DFT results

Ge3Sn8C (P3m1) (+1.5% biaxial strain in the (0001) plane) was studied in r2SCAN, where its density of states within about 0.4 eV of the Fermi level equals 0.144 states/eV per atom, its energy relative to the unstrained cell equals 3.908 meV/atom and its mean in-plane stress, positive in tension equals 1.521 GPa.
tetragonal RbCoF3 (rubidium cobalt fluoride) (#123) was studied in PBEsol (remark: doubtful: it relaxed to a cell whose proportions differ from the given one's by over 8%), where its net magnetic moment equals 0.0 μB/atom.
Within MACE-MPA-0 (machine-learned potential), Sr2Mo2CP2 (C2/m) (-1% biaxial strain in the (100) plane) is found to have an energy relative to the unstrained cell of 1.629 meV/atom and a mean in-plane stress, positive in tension of -1.331 GPa.
tetragonal Fe-Ru-Pt-Ni compound FeRuPt4Ni4 (#99) was studied in r2SCAN, where its formation energy equals -0.1 eV/atom.
Within SCAN, ZrSnPtS6 (P3m1) (remark: doubtful: it includes the strain energy of another functional's geometry) is found to have a formation energy of -0.9 eV/atom.
Within PET-OMat-S (machine-learned potential), monoclinic CoMoSe4 (cobalt molybdenum selenide) (#13) is found to have a shear modulus (Hill average) of 54.58 GPa, a Young's modulus (Hill average) of 138.0 GPa, a Poisson's ratio (Hill average) of 0.264, a longitudinal speed of sound in a polycrystal of 4.951 km/s, a transverse speed of sound in a polycrystal of 2.802 km/s and an elastic Debye temperature of 349.2 K.
When unstrained BaO (Fm-3m) is measured, the refractive index is 1.98 (at 589 nm, made by fusion). Within G0W0+BSE, NiAs-type BaO (P63/mmc) (-2.4% biaxial strain in the (11-20) plane, other dimensions held) is found to have a reflectance at 589 nm of 14.41 % and a refractive index at 589 nm of 2.224.
Within r2SCAN, tetragonal Co-Pd-Zn compound CoPd2Zn (#99) (-0.75% (001) biaxial strain) is found to have a density of states within about 0.2 eV of the Fermi level of 0.491 states/eV per atom, a mean Fermi velocity of 4.676 10⁵ m/s, a spin polarisation near the Fermi level of -24.27 %, a largest spin moment on one atom of 1.948 μB, an orbital moment of the most magnetic element of 0.093 μB and an energy relative to the unstrained cell of 0.905 meV/atom.
Experiment gives Bi2Te2Se (R-3m) a band gap of 0.3 eV (n-type). tetradymite-type Bi2Te2Se (R-3m) (+3% uniaxial strain along [11-20]) was studied in HSE06+D3, where its calculated band gap equals 0.5 eV.
tetragonal In-Nb-Pt compound InNbPt2 (#123) was studied in LDA (remark: doubtful), where its mean Fermi velocity equals 4.143 10⁵ m/s.
Within MACE-MPA-0+D3(BJ) (machine-learned potential), triclinic ZrPtS4 (zirconium platinum sulfide) (#2) is found to have a volume of 20 Å³/atom.
Within r2SCAN, Cd2GeSiN4 (I-42m) (on the lattice of Zn2GeSiN4) (remark: doubtful) is found to have a hole mass (harmonic mean over directions) of 0.540 m_e.